formula  system  method  remark  energy of mixing from Mo3SeS5 and W3SeS5 as such sheets [meV/atom]
MoW2SeS5  sheet  PBEsol  doubtful: the cell and its end members may not have kept one structure  -1.979